First-principles data

TiPt3Si4 (Pm), Ga substituting for Si (site 2 of 4), 1 in 16 by DFT-r2SCAN → electronic density of states near the Fermi level (within about 0.4 eV) 0.429 states/eV per atom
orthorhombic Re3Al (Cmcm), Al-site C (C_{Al}), 1 of 6 replaced by DFT-PBEsol → electronic density of states near the Fermi level (within about 0.4 eV) 0.663 states/eV per atom
hexagonal NbMoSe4 (P-6m2) by GFN1-xTB (tight binding) (remark: doubtful: it relaxed to a cell whose proportions differ from the given one's by over 8%) → electronic density of states near the Fermi level (within about 0.4 eV) 0.554 states/eV per atom
monoclinic ordered TiGe0.25Si1.75 (C2) by WC → electronic density of states near the Fermi level (within about 0.4 eV) 0.362 states/eV per atom
trigonal Pt2Ga3 (P-3m1) by DFT-r2SCAN → electronic density of states near the Fermi level (within about 0.4 eV) 0.214 states/eV per atom
cubic PtHg4 (Im-3m), Hg-site Mg (Mg_{Hg}), dopant: Mg, 25% by DFT-r2SCAN → electronic density of states near the Fermi level (within about 0.4 eV) 0.186 states/eV per atom
tetragonal CoNiIn2 (P4/mmm) by DFT-PBEsol → electronic density of states near the Fermi level (within about 0.4 eV) 0.601 states/eV per atom, spin polarization around the Fermi energy -12.49 %, largest local spin magnetic moment μ_spin 0.733 Bohr magnetons
rhombohedral CoNiO3 (R-3), neutral Ni-on-Co antisite (Ni_{Co}), 40 atoms/cell by DFT-PBEsol → electronic density of states near the Fermi level (within about 0.4 eV) 0.538 states/eV per atom, spin polarization around the Fermi energy 39.47 %, total spin moment per cell 8.721 Bohr magnetons, largest local spin magnetic moment μ_spin 0.835 Bohr magnetons
hexagonal hafnium mononitride (P63/mmc), neutral vacant N site (Va_{N}), 36-atom simulation cell, -3% equibiaxial strain parallel to (0001) by DFT-r2SCAN → electronic density of states near the Fermi level (within about 0.4 eV) 0.289 states/eV per atom
rhombohedral TiTaC2 (R-3m), C-site F (F_{C}), 1 of 14 replaced by DFT-PBEsol → electronic density of states near the Fermi level (within about 0.4 eV) 0.296 states/eV per atom
cubic Sc3BTl (Pm-3m) by DFT-r2SCAN (remark: doubtful) → electronic density of states near the Fermi level (within about 0.4 eV) 0.676 states/eV per atom
α-titanium, substitutional Hf dopant (Hf_{Ti}), dopant: Hf, 6.25% by DFT-PBEsol → electronic density of states near the Fermi level (within about 0.4 eV) 1.203 states/eV per atom
tetragonal Ti2TaAl5 (P4/mmm) by DFT-PBEsol → electronic density of states near the Fermi level (within about 0.4 eV) 0.519 states/eV per atom
hexagonal Laves phase ScOs2 by optB86b-vdW → electronic density of states near the Fermi level (within about 0.4 eV) 0.911 states/eV per atom
cubic NbWCo4 (F-43m) by DFT-PBEsol → electronic density of states near the Fermi level (within about 0.4 eV) 1.573 states/eV per atom, spin polarization around the Fermi energy -4.14 %, largest local spin magnetic moment μ_spin 0.167 Bohr magnetons
BaSrGe2O6 (P4/mmm), neutral Ge vacancy, 40-atom cell by DFT-PBEsol (remark: doubtful) → electronic density of states near the Fermi level (within about 0.4 eV) 0.430 states/eV per atom